Calculations on Ca3Ag2Ga9 (space group Immm) with r2SCAN yield an electronic density of states at the Fermi level N(EF) of 0.17 per eV per atom. Calculations on YMg11In (space group C2/m) with r2SCAN yield an electronic density of states at the Fermi level N(EF) of 0.34 per eV per atom. Calculations on CaLaPd2Pt6B2 (space group P6/mmm) with r2SCAN yield an electronic density of states at the Fermi level N(EF) of 0.32 per eV per atom. Calculations on AgGa5Al4 (space group C2/m) with r2SCAN yield an electronic density of states at the Fermi level N(EF) of 0.33 per eV per atom. With r2SCAN, we obtain for Mg2Pd3Ag2 (space group R-3m) an electronic density of states at the Fermi level N(EF) of 0.27 per eV per atom. Calculations on TaSeS (space group P-3m1) with r2SCAN+rVV10 yield an electronic density of states at the Fermi level N(EF) of 0.45 per eV per atom. With r2SCAN, we obtain for VRh3In2 (space group P4/mmm) an electronic density of states at the Fermi level N(EF) of 0.50 per eV per atom. Calculations on CrPd3Cu (space group C2/c) with r2SCAN yield an electronic density of states at the Fermi level N(EF) of 0.73 per eV per atom. With r2SCAN, we obtain for Cu2Au3In (space group Cmmm) an electronic density of states at the Fermi level N(EF) of 0.29 per eV per atom. With r2SCAN, we obtain for ordered ZnGa1.5Al0.5 (space group P21/m) an electronic density of states at the Fermi level N(EF) of 0.22 per eV per atom. With r2SCAN, we obtain for BiAlRhO6 (space group P-31c) an electronic density of states at the Fermi level N(EF) of 0.27 per eV per atom. With r2SCAN, we obtain for CaIr6Ge3Si (space group P-6m2) an electronic density of states at the Fermi level N(EF) of 0.31 per eV per atom. With r2SCAN, we obtain for CaAu2Si2 (space group P4/nmm) an electronic density of states at the Fermi level N(EF) of 0.33 per eV per atom. With r2SCAN, we obtain for Sr2PtSn (space group P21/m) an electronic density of states at the Fermi level N(EF) of 0.23 per eV per atom. Calculations on Mg2RhPd9 (space group P4/mmm) with r2SCAN yield an electronic density of states at the Fermi level N(EF) of 1.03 per eV per atom. With r2SCAN, we obtain for B2 ScZn (space group Pm-3m) an electronic density of states at the Fermi level N(EF) of 0.75 per eV per atom. Calculations on CaNiSi2 (space group P63/mmc) with r2SCAN yield an electronic density of states at the Fermi level N(EF) of 0.30 per eV per atom. Calculations on L12 ScGa3 with r2SCAN yield an electronic density of states at the Fermi level N(EF) of 0.43 per eV per atom. With r2SCAN, we obtain for LaZn13 (space group Fm-3c) an electronic density of states at the Fermi level N(EF) of 0.25 per eV per atom. With r2SCAN, we obtain for La2Rh4Sn3 (space group Cmce) an electronic density of states at the Fermi level N(EF) of 0.56 per eV per atom. With r2SCAN+rVV10, we obtain for Ca4P (space group Pm-3m) an electronic density of states at the Fermi level N(EF) of 0.65 per eV per atom. With r2SCAN, we obtain for Mn3Pd2Au6 (space group C2/m) an electronic density of states at the Fermi level N(EF) of 0.28 per eV per atom. With r2SCAN, we obtain for MgIn8Sn2 (space group P4/mmm) an electronic density of states at the Fermi level N(EF) of 0.44 per eV per atom. Calculations on LaCoIn (space group C2/m) with r2SCAN yield an electronic density of states at the Fermi level N(EF) of 0.50 per eV per atom.